{"formula": "tungsten niobium sulfide (WNb3S8)", "sg": "P-6m2", "case": "+2% biaxial strain in the (0001) plane", "xc": "PBE+D3(BJ)", "perpendicular strain ε⊥ along the (0001) normal [%]": -0.645}